Simulation summary

According to r2SCAN, an O atom (bonded to 1 In, 1 Ga and 1 Zn; 3.25 Å from the defect) at interstitial H (charge +1; as a hydroxyl; nearest metals Zn at 2.5 Å, Ga at 2.7 Å, In at 2.8 Å, Zn at 2.9 Å and Zn at 3.0 Å) in InGaZnO4 in a low-density amorphous state at 5.53 g/cm³ (remark: not checked against measurements; a learned potential made the glass; without the cell's charged background, about 0.2 eV higher per unit of positive charge; with the core hole its sign may differ) has an initial-state O 1s core-level binding energy shift relative to the O average in the defect-free film of -0.08 eV and an initial-state oxygen 1s core-electron binding energy minus that of the same atom without the defect of 0.03 eV.